We ran PBEsol on chalcopyrite ZnSiN2 and found that its bulk modulus is 211 GPa.
We ran PET-OMAD-S (machine-learned potential) on CdZn3S2Se2 in Amm2, #38 and found that its bulk modulus is 64 GPa.
We ran PBEsol on MgCd3S2Te2 in Fmm2 and found that its bulk modulus is 48 GPa.
When RbKAuBi in Ama2, #40 is calculated with HSE06, the bulk modulus is 15 GPa.